First-principles data

the barium tin titanium oxide Ba<sub>3</sub>SnTi<sub>2</sub>O<sub>9</sub> in P4/mmm was studied in DFT-PBE (remark: without LO-TO splitting), where its highest Γ-point phonon frequency equals 665 1/cm.